DFT results

compound	symmetry	functional	calculated band-gap energy [eV]
potassium cadmium iodide (K$_2$CdI$_4$)	P2$_1$/m	r2SCAN+rVV10	3.28
silver cobalt fluoride (AgCoF$_4$)	P$\bar{1}$	HSE06	1.99